First-principles data

RuTi$_5$ [P4/mmm, no. 123]
functional: r²SCAN
magnetic moment per atom: 0.00 Bohr magnetons per atom

TaZn$_2$N$_3$ [P31m, no. 157]
functional: HSE06
formation enthalpy: -0.49 eV atom⁻¹

BeCu$_2$SiS$_4$ [I$\bar{4}$, no. 82]
functional: HSE06
atomic volume: 16.8 Å³/atom

calcium metavanadate (CaV$_2$O$_6$) [Pnma, no. 62]
functional: r²SCAN
shear modulus μ: 51 GPa
tensile modulus: 131 GPa

IrTiO$_4$ [Cmmm, no. 65], phosphorus at an interstitial site (P$_{i}$)
functional: r²SCAN
remark: with the framework broken
interstitial phosphorus binding energy: 1.54 eV

BiHf [P4/nmm, no. 129]
functional: r2SCAN+D4
density: 12.03 g/cm³
DOS at the Fermi level: 0.546 per eV per atom

AcTe [Fm$\bar{3}$m, no. 225]
functional: r2SCAN+rVV10
density: 7.92 g/cm³
energy above the convex hull of competing phases: -104 meV atom⁻¹
E$_{coh}$ per atom: 4.91 eV atom⁻¹
DOS at the Fermi level: 0.62 per eV per atom

(20$\bar{2}$1) InZr$_2$N surface [P6$_3$/mmc, no. 194]
functional: r2SCAN+rVV10
surface energy γ: 1.82 J m-2

(110) AuCsSiS$_3$ surface [C2/m, no. 12]
functional: the study of adsorption in HSE06 (starting from r2SCAN+rVV10's structures)
CO adsorption energy (HSE06): -0.08 eV

Au$_2$SiTeS$_2$ [Fmmm, no. 69]
functional: DD-RSH-CAM with spin-orbit coupling
calculated smallest vertical gap relative to the band gap E$_g$, both from DD-RSH-CAM: 0.43 eV

(012) MoTi$_3$B$_4$ surface [Pm, no. 6]
functional: r²SCAN
remark: on the TiMoB2 side of (012), with the saddle 0.52 eV below the gas
ΔE‡_diss from H$_2$(g) (r²SCAN): 0 eV

Sn$_3$Sc$_2$O$_9$ [P6$_3$/mcm, no. 193]
functional: DD-r2SCANH with spin-orbit coupling
calculated energy band gap: 3.60 eV